| crystal | case | functional | product-state length of the newly formed H–Si bond [angstrom] |
|---|---|---|---|
| 2×1-reconstructed Si(100) with both atoms of each dimer terminated by one Cl apiece | reaction Cl* + Ge2H6 → H* + GeH2(GeH3)Cl, A = 1.18 nm² per cell | r2SCAN+rVV10 | 1.49 |